O interstitial in amorphous In-Ga-Zn-O (In:Ga:Zn = 2:1:1), at a site where it rests at charge 0 as a peroxide ion, with O bonded to Zn at 2.06 Å, In at 2.18 Å, In at 2.40 Å, and O bonded to In at 2.16 Å, In at 2.19 Å, Zn at 2.28 Å, Fermi level at the conduction band minimum, against ½O2 by HSE06 (remark: a learned potential made the glass; not checked against measurements, and a related check on crystals missed; one site in one model; a lower form exists) → formation energy in charge state -2 -0.60 eV
CHOH adsorbed on Rh(111) precovered with 1.9 (Cp) per nm², 1.57 nm² cell by r²SCAN+rVV10//rev-vdW-DF2 (remark: the same calculation in rev-vdW-DF2 missed its lab check on clean surfaces; the slab's lower magnetic state isn't used) → ΔE_form with CH4, H2O and H2 gases as the energy reference 1.31 eV